We ran transition-state theory on r2SCAN+rVV10 on Mo(CO)6 adsorbed on hydroxylated m-HfO₂(-111) (2.3 terminal OH/nm², 2.3 bridging OH/nm²) (surface cell area 1.31 nm², p = 10 Pa) (remark: not checked against measurements) and found that its log10 θeq of the intact molecule at 250 °C, neglecting reactions is -5.5.

When the reaction MoCl5 → MoCl4* + Cl* at a full inhibitor layer of benzoic acid (bound by PhCOOH → C7H5O2* + ½ H2; 5.6 per nm²) on bare TiN(100) (1.78 nm² cell) is calculated with rev-vdW-DF2//r2SCAN+rVV10 (remark: not checked against measurements; a surface atom is drawn up, over an unknown barrier; from a constrained structure, not a true saddle; the adsorbed precursor is ionized, so this holds only at about one per cell), the activation energy Ea referenced to the adsorbed state is 6.33 eV.